{"formula": "bare CoSi2(111), ending in a Si-Co-Si trilayer", "case": "surface Co atom (bonded to 7 Si, and to Cl of the adsorbate; 0.5 Å below the adsorbate-free surface's top heavy atom) beside reacted SiMeCl3 (split into CH3Cl2Si (on Co and Si) and Cl (on Co and Si)), coverage 0.91 per nm²", "xc": "r2SCAN+rVV10", "remark": "other products may be lower", "smallest bonded Co–Si distance [Å]": 2.26, "maximum bond distance r_max(Co–Si) [Å]": 2.38, "surface–adsorbate Co–Cl bond length [Å]": 2.41}